Relaxed structures from a DFT study of As on Al's site at the As core of the perfect 60° dislocation in AlAs (F-43m)

They can include metastable forms and reference structures, such as a clean host or a free molecule. Learned potentials proposed many of the starting structures, and made any amorphous part.

Carriers that the clean core traps (288 Al and 288 As atoms, charge +2, net moment 2 μB), relaxed in r2SCAN:
576
Lattice="18.933 -19.7561 -0.9002 22.6942 19.7561 0.4501 0 0 16.0645" pbc="T T T"
As 24.82 -0.432 -0.26
As 11.158 -0.832 -0.127
As 23.021 -3.703 -0.009
Al 18.343 -2.869 -0.017
Al 25.333 -2.864 -0.006
Al 23.192 -6.167 0.125
As 16.097 -3.743 0.081
As 20.665 -16.871 0.208
Al 23.03 -16.028 0.203
As 23.202 -13.562 0.23
Al 25.557 -12.763 0.242
As 25.619 -10.274 0.217
Al 20.94 -9.452 0.214
As 20.882 -6.988 0.15
As 27.972 -6.915 0.184
Al 16.27 -6.197 0.221
Al 30.31 -5.988 0.244
As 30.358 -3.423 0.154
Al 16.138 -16.059 0.267
As 16.293 -13.604 0.325
Al 18.592 -12.748 0.263
As 18.634 -10.287 0.264
Al 27.961 -9.433 0.256
Al 14.073 -9.514 0.384
As 14.018 -7.083 0.386
Al 11.609 -3.183 0.381
As 11.781 -10.312 0.512
Al 32.901 -2.761 0.45
Al 9.444 -6.417 0.618
As 40.484 -0.438 0.608
Al 35.975 0.432 0.645
As 7.125 -7.078 0.726
As 9.405 -4.024 0.742
As 33.583 -0.365 0.707
As 36.525 2.851 0.783
Al 5.154 -2.85 0.882
Al 34.488 7.03 0.901
Al 1.22 0.451 1.045
Al 32.188 3.939 0.951
As 32.169 6.34 1.005
As 5.745 -0.425 1.074
Al 8.148 0.386 1.091
As 8.854 2.777 1.132
As 29.926 3.109 1.067
Al 29.836 10.264 1.106
As 11.329 6.037 1.249
Al 27.579 7.072 1.176
As 13.673 9.467 1.249
As 27.535 9.495 1.2
Al 11.356 3.511 1.291
As 25.325 6.184 1.3
Al 13.668 6.954 1.311
As 20.682 9.451 1.332
Al 16.023 10.285 1.314
Al 22.989 10.29 1.3
As 23.044 12.75 1.33
As 16.089 12.769 1.314
Al 25.347 13.605 1.286
As 16.254 2.856 1.446
Al 25.46 3.74 1.361
As 18.413 6.161 1.375
Al 20.725 6.99 1.362
Al 18.45 13.571 1.352
As 18.656 16.036 1.411
As 25.531 16.063 1.368
Al 21.031 16.885 1.413
As 23.216 2.86 1.464
Al 18.571 3.698 1.465
As 14.398 -0.508 1.588
Al 16.666 0.408 1.646
As 21.359 -0.436 1.728
As 28.263 -0.367 1.735
Al 23.625 0.425 1.71
As 19.519 -3.71 2.012
As 26.62 -3.652 2.044
Al 21.803 -2.874 1.972
Al 30.254 0.917 2.013
As 24.401 -6.973 2.147
Al 14.923 -2.917 2.061
Al 28.966 -2.762 2.095
Al 19.549 -16.033 2.224
Al 22.049 -12.736 2.239
As 22.106 -10.268 2.224
Al 24.435 -9.45 2.216
As 17.425 -7.009 2.229
Al 19.708 -6.168 2.152
Al 26.729 -6.131 2.17
As 17.223 -16.905 2.263
As 19.725 -13.572 2.264
Al 15.195 -12.757 2.347
As 29.123 -10.312 2.282
Al 17.493 -9.464 2.277
As 31.482 -6.883 2.279
As 15.212 -10.319 2.375
Al 12.864 -6.306 2.405
Al 33.866 -6.133 2.417
As 12.749 -3.877 2.39
Al 10.628 -9.552 2.54
As 34.035 -3.653 2.465
Al 36.473 -2.866 2.524
As 10.598 -7.143 2.603
As 37.034 -0.443 2.643
Al 39.407 0.42 2.626
Al 6.045 -6.227 2.757
Al 8.44 -3.113 2.795
Al 32.659 0.692 2.753
Al 35.521 3.777 2.81
As 6.132 -3.785 2.863
As 33.228 3.06 2.932
As 35.593 6.204 2.889
As 2.296 -0.408 3.048
Al 31.03 7.097 3.034
As 9.083 -0.743 3.061
Al 4.66 0.457 3.074
As 5.239 2.881 3.108
Al 7.664 3.651 3.138
Al 28.776 3.901 3.103
As 30.994 9.507 3.093
As 7.784 6.135 3.158
As 28.738 6.31 3.166
Al 10.153 6.925 3.236
Al 12.509 10.345 3.239
Al 26.409 10.31 3.224
As 12.669 2.757 3.326
As 14.888 6.146 3.338
Al 24.175 7.009 3.313
As 17.194 9.454 3.329
As 24.124 9.46 3.3
Al 19.526 10.276 3.341
As 26.437 12.751 3.277
Al 21.92 13.581 3.347
As 26.607 2.904 3.371
Al 15.007 3.669 3.417
As 21.891 6.162 3.373
Al 17.223 6.981 3.372
As 19.592 12.741 3.357
As 22.127 16.04 3.412
Al 24.46 16.916 3.387
Al 13.19 0.324 3.534
As 19.769 2.864 3.495
Al 22.053 3.708 3.46
As 17.88 -0.434 3.695
Al 20.159 0.42 3.696
Al 27.047 0.493 3.698
As 24.821 -0.433 3.757
As 23.023 -3.703 4.008
Al 18.335 -2.868 3.996
Al 25.333 -2.864 4.011
Al 23.193 -6.167 4.141
As 16.085 -3.737 4.092
As 20.665 -16.871 4.225
Al 23.03 -16.028 4.219
As 23.201 -13.562 4.246
As 25.619 -10.273 4.234
Al 20.94 -9.452 4.231
As 20.883 -6.988 4.167
As 27.972 -6.914 4.201
Al 16.269 -6.191 4.236
As 30.358 -3.423 4.17
Al 16.138 -16.059 4.284
As 16.292 -13.604 4.343
Al 25.557 -12.762 4.26
Al 18.592 -12.748 4.279
As 18.635 -10.288 4.28
Al 27.96 -9.432 4.273
Al 30.31 -5.987 4.26
Al 14.074 -9.518 4.395
As 14.019 -7.088 4.391
Al 11.632 -3.078 4.42
As 11.174 -0.689 4.363
As 11.781 -10.313 4.527
Al 32.901 -2.762 4.466
Al 9.452 -6.399 4.637
As 40.486 -0.438 4.626
As 7.133 -7.07 4.743
As 33.582 -0.365 4.722
Al 35.974 0.432 4.661
As 9.445 -4.005 4.763
As 36.525 2.852 4.8
Al 5.147 -2.849 4.887
Al 34.488 7.029 4.917
Al 8.149 0.364 5.023
Al 32.189 3.94 4.967
As 32.17 6.34 5.021
As 5.74 -0.429 5.074
Al 1.222 0.45 5.066
As 8.851 2.763 5.143
As 29.926 3.111 5.082
Al 29.84 10.27 5.122
Al 27.58 7.075 5.192
As 27.539 9.498 5.216
Al 11.348 3.495 5.284
As 11.329 6.028 5.262
As 25.326 6.186 5.316
Al 13.666 6.952 5.324
As 13.673 9.465 5.265
As 20.681 9.452 5.348
Al 16.023 10.285 5.33
Al 22.988 10.29 5.315
As 23.043 12.749 5.345
As 16.089 12.769 5.331
Al 25.345 13.604 5.3
Al 25.46 3.741 5.377
As 18.414 6.162 5.391
Al 20.726 6.991 5.378
Al 18.45 13.571 5.369
As 18.657 16.035 5.428
As 25.527 16.062 5.379
Al 21.032 16.885 5.431
As 16.255 2.858 5.461
As 23.216 2.86 5.48
Al 18.571 3.7 5.482
As 14.433 -0.502 5.62
As 21.355 -0.435 5.742
As 28.265 -0.367 5.75
Al 16.692 0.414 5.67
Al 23.622 0.424 5.725
As 19.516 -3.709 6.025
Al 21.8 -2.874 5.986
Al 30.258 0.914 6.016
As 26.621 -3.651 6.061
Al 14.935 -2.912 6.093
Al 28.967 -2.762 6.111
Al 19.549 -16.032 6.24
As 22.106 -10.268 6.241
Al 24.435 -9.449 6.233
As 17.423 -7.009 6.243
As 24.402 -6.972 6.164
Al 19.707 -6.167 6.167
Al 26.729 -6.131 6.187
As 17.223 -16.905 6.279
As 19.725 -13.572 6.28
Al 22.049 -12.735 6.255
As 29.123 -10.315 6.298
Al 17.492 -9.463 6.293
As 31.482 -6.883 6.295
Al 15.194 -12.754 6.363
As 15.209 -10.314 6.393
Al 12.874 -6.331 6.417
Al 33.866 -6.133 6.434
As 12.772 -3.909 6.388
As 34.034 -3.654 6.482
Al 36.471 -2.866 6.54
Al 10.627 -9.555 6.556
As 10.6 -7.148 6.618
Al 39.405 0.421 6.641
As 37.032 -0.443 6.658
Al 6.036 -6.237 6.772
Al 8.406 -3.144 6.798
Al 32.66 0.691 6.77
Al 35.52 3.777 6.827
As 6.102 -3.796 6.876
As 33.228 3.06 6.948
As 35.593 6.205 6.906
Al 31.03 7.096 7.05
As 8.893 -0.732 7.09
As 2.309 -0.409 7.066
Al 4.68 0.454 7.087
As 5.24 2.88 7.125
Al 7.664 3.643 7.147
Al 28.777 3.9 7.119
As 30.993 9.506 7.109
As 7.785 6.129 7.173
As 28.738 6.308 7.183
Al 10.153 6.921 7.248
Al 26.406 10.306 7.24
As 12.662 2.793 7.347
Al 24.175 7.008 7.329
As 17.195 9.456 7.345
As 24.122 9.458 7.316
Al 12.508 10.344 7.254
As 26.43 12.746 7.292
As 26.607 2.904 7.387
Al 15.016 3.679 7.436
As 14.889 6.152 7.354
As 21.89 6.162 7.389
Al 17.225 6.983 7.388
Al 19.527 10.277 7.357
As 19.593 12.742 7.373
Al 21.922 13.581 7.363
As 22.132 16.041 7.429
Al 24.467 16.917 7.405
Al 13.232 0.398 7.54
As 19.769 2.865 7.511
Al 22.053 3.708 7.476
As 17.888 -0.434 7.72
Al 20.163 0.421 7.717
Al 27.048 0.493 7.713
As 24.82 -0.432 7.772
As 11.159 -0.832 7.907
As 23.021 -3.703 8.023
Al 18.342 -2.869 8.015
Al 25.333 -2.864 8.026
As 16.097 -3.743 8.113
As 20.665 -16.871 8.24
Al 23.03 -16.028 8.235
As 25.619 -10.274 8.25
Al 20.94 -9.452 8.246
As 20.882 -6.988 8.183
As 27.972 -6.915 8.217
Al 23.192 -6.167 8.157
As 30.358 -3.423 8.186
Al 16.138 -16.059 8.3
As 23.202 -13.562 8.262
Al 25.557 -12.763 8.274
Al 18.592 -12.748 8.295
As 18.634 -10.287 8.296
Al 27.961 -9.433 8.288
Al 16.27 -6.196 8.253
Al 30.31 -5.988 8.276
As 16.293 -13.604 8.357
Al 14.073 -9.514 8.416
As 14.018 -7.084 8.418
Al 11.609 -3.183 8.413
As 11.781 -10.312 8.544
Al 32.901 -2.761 8.482
Al 9.444 -6.416 8.65
As 40.484 -0.438 8.64
As 33.583 -0.365 8.739
Al 35.975 0.432 8.678
As 7.125 -7.078 8.758
As 9.405 -4.024 8.775
As 36.525 2.851 8.816
Al 5.155 -2.85 8.914
Al 34.488 7.03 8.933
Al 32.188 3.939 8.983
As 32.169 6.34 9.037
As 5.746 -0.425 9.106
Al 8.149 0.386 9.125
Al 1.22 0.451 9.077
As 29.926 3.109 9.099
Al 29.836 10.264 9.138
As 8.854 2.777 9.165
Al 27.579 7.072 9.208
As 27.535 9.495 9.232
Al 11.356 3.511 9.324
As 11.329 6.037 9.281
As 25.325 6.184 9.332
Al 13.668 6.954 9.343
As 13.674 9.467 9.281
Al 16.023 10.285 9.346
Al 22.989 10.29 9.332
As 16.089 12.769 9.347
Al 25.347 13.605 9.318
Al 25.46 3.74 9.393
As 18.413 6.161 9.407
Al 20.725 6.99 9.394
As 20.682 9.451 9.364
As 23.044 12.75 9.362
Al 18.45 13.571 9.384
As 18.657 16.036 9.443
As 25.531 16.063 9.4
Al 21.031 16.885 9.445
As 16.254 2.856 9.478
As 23.216 2.86 9.496
Al 18.571 3.698 9.498
As 14.398 -0.508 9.62
Al 16.667 0.408 9.678
Al 23.625 0.425 9.742
As 21.359 -0.436 9.76
As 28.263 -0.367 9.767
As 19.519 -3.71 10.044
Al 21.803 -2.874 10.004
Al 30.254 0.917 10.045
As 26.62 -3.652 10.076
Al 14.923 -2.917 10.093
Al 28.966 -2.762 10.127
Al 24.435 -9.45 10.249
As 24.401 -6.973 10.18
Al 19.708 -6.168 10.184
Al 26.729 -6.131 10.203
As 17.223 -16.905 10.296
Al 19.549 -16.033 10.256
As 19.725 -13.572 10.296
Al 22.049 -12.736 10.271
As 22.106 -10.268 10.256
As 29.123 -10.312 10.315
Al 17.493 -9.464 10.31
As 17.425 -7.009 10.261
As 31.482 -6.883 10.311
Al 15.195 -12.757 10.379
As 15.212 -10.318 10.408
Al 12.864 -6.306 10.437
Al 33.866 -6.133 10.45
As 12.749 -3.877 10.422
As 34.035 -3.653 10.497
Al 10.628 -9.552 10.572
As 10.598 -7.143 10.635
Al 36.473 -2.866 10.556
As 37.034 -0.443 10.675
Al 39.407 0.42 10.658
Al 6.045 -6.227 10.79
Al 8.44 -3.112 10.828
Al 32.659 0.692 10.785
Al 35.521 3.777 10.842
As 6.132 -3.785 10.896
As 35.593 6.204 10.922
As 33.228 3.06 10.964
As 9.084 -0.742 11.095
As 2.296 -0.408 11.08
Al 4.66 0.457 11.105
As 5.239 2.881 11.141
Al 28.776 3.901 11.135
Al 31.03 7.097 11.066
As 30.994 9.507 11.126
Al 7.663 3.651 11.17
As 7.784 6.135 11.191
As 28.738 6.31 11.199
Al 10.153 6.925 11.269
Al 24.175 7.009 11.345
As 24.124 9.46 11.332
Al 12.509 10.345 11.271
Al 26.409 10.31 11.257
As 26.437 12.751 11.309
As 12.669 2.757 11.358
As 26.607 2.904 11.403
Al 15.007 3.669 11.45
As 14.887 6.146 11.37
As 21.891 6.162 11.405
Al 17.223 6.981 11.404
As 17.194 9.454 11.361
Al 19.526 10.276 11.373
As 19.592 12.741 11.389
Al 21.92 13.581 11.379
As 22.127 16.04 11.444
Al 24.459 16.916 11.419
As 19.769 2.864 11.527
Al 22.053 3.708 11.492
Al 13.191 0.323 11.567
As 17.88 -0.434 11.727
Al 20.159 0.42 11.729
Al 27.047 0.493 11.73
As 24.821 -0.433 11.789
As 23.023 -3.703 12.04
Al 18.335 -2.868 12.028
Al 25.333 -2.864 12.043
As 16.085 -3.736 12.125
As 20.883 -6.988 12.199
As 27.972 -6.914 12.233
Al 23.193 -6.167 12.174
As 30.358 -3.423 12.202
As 20.665 -16.871 12.257
Al 16.138 -16.059 12.316
Al 23.03 -16.028 12.252
As 23.201 -13.562 12.279
Al 25.557 -12.762 12.293
Al 18.592 -12.748 12.311
As 18.635 -10.288 12.313
As 25.619 -10.273 12.267
Al 20.94 -9.452 12.263
Al 27.96 -9.432 12.305
Al 16.269 -6.191 12.268
Al 30.31 -5.987 12.292
As 16.292 -13.604 12.375
Al 14.074 -9.517 12.427
As 14.019 -7.088 12.423
As 11.175 -0.69 12.397
Al 11.632 -3.079 12.452
Al 32.901 -2.762 12.498
As 11.781 -10.313 12.559
Al 9.452 -6.4 12.669
As 40.485 -0.438 12.658
Al 35.974 0.432 12.693
As 7.133 -7.07 12.776
As 9.445 -4.006 12.796
As 33.582 -0.365 12.754
As 36.525 2.851 12.832
Al 5.146 -2.849 12.919
Al 34.488 7.029 12.949
Al 32.189 3.94 13
As 5.738 -0.429 13.106
Al 8.147 0.364 13.055
Al 1.222 0.45 13.098
As 29.926 3.111 13.115
As 32.17 6.34 13.053
As 8.851 2.763 13.175
Al 27.58 7.075 13.225
As 27.539 9.498 13.248
Al 29.84 10.27 13.154
Al 11.348 3.495 13.316
As 11.329 6.028 13.295
As 25.326 6.186 13.348
As 13.673 9.465 13.297
Al 22.988 10.29 13.348
Al 25.345 13.604 13.332
Al 25.46 3.741 13.409
As 18.414 6.162 13.423
Al 13.666 6.952 13.357
Al 20.726 6.991 13.41
As 20.681 9.452 13.38
Al 16.023 10.285 13.362
As 23.042 12.749 13.377
As 16.089 12.769 13.363
Al 18.45 13.571 13.401
As 25.526 16.062 13.412
As 16.255 2.858 13.494
As 23.216 2.86 13.512
Al 18.571 3.701 13.514
As 18.657 16.035 13.46
Al 21.032 16.885 13.463
As 14.433 -0.502 13.653
Al 16.692 0.415 13.702
As 21.355 -0.435 13.775
As 28.265 -0.367 13.782
Al 23.622 0.424 13.757
Al 21.8 -2.874 14.018
Al 30.258 0.914 14.049
As 19.516 -3.709 14.057
As 26.621 -3.651 14.093
Al 14.936 -2.912 14.126
Al 28.967 -2.762 14.144
As 24.402 -6.972 14.196
Al 19.707 -6.167 14.2
Al 26.729 -6.131 14.219
As 17.223 -16.906 14.311
Al 19.549 -16.032 14.272
As 19.725 -13.572 14.312
Al 22.049 -12.735 14.287
As 22.106 -10.268 14.273
As 29.123 -10.315 14.33
Al 17.492 -9.463 14.325
Al 24.435 -9.449 14.265
As 17.423 -7.009 14.275
As 31.482 -6.883 14.327
Al 15.194 -12.754 14.396
As 15.209 -10.314 14.425
Al 12.874 -6.331 14.449
As 12.773 -3.909 14.421
Al 33.866 -6.133 14.466
As 34.034 -3.653 14.514
Al 10.627 -9.555 14.588
As 10.6 -7.148 14.65
Al 36.471 -2.867 14.572
As 37.032 -0.443 14.691
Al 39.405 0.42 14.673
Al 6.036 -6.237 14.804
Al 8.406 -3.145 14.83
Al 32.66 0.691 14.802
As 6.101 -3.796 14.908
Al 35.52 3.777 14.859
As 35.593 6.205 14.938
As 33.228 3.06 14.98
As 8.892 -0.732 15.121
As 2.308 -0.409 15.099
Al 4.679 0.455 15.12
Al 31.03 7.096 15.082
As 30.993 9.505 15.142
As 5.24 2.88 15.157
Al 7.664 3.643 15.179
Al 28.777 3.899 15.151
As 7.785 6.128 15.206
As 28.738 6.308 15.215
Al 10.153 6.92 15.281
As 24.122 9.458 15.348
Al 12.508 10.344 15.287
Al 26.406 10.306 15.272
As 26.429 12.746 15.325
As 12.662 2.793 15.379
As 26.607 2.904 15.419
As 14.889 6.152 15.386
As 21.89 6.162 15.422
Al 17.225 6.983 15.42
Al 24.174 7.008 15.361
As 17.195 9.456 15.378
Al 19.527 10.277 15.389
As 19.593 12.742 15.406
Al 21.922 13.581 15.396
Al 24.466 16.917 15.437
As 19.769 2.865 15.543
Al 15.016 3.679 15.468
Al 22.053 3.708 15.508
As 22.132 16.041 15.462
Al 13.232 0.399 15.573
Al 20.163 0.421 15.749
Al 27.048 0.493 15.745
As 17.888 -0.434 15.752
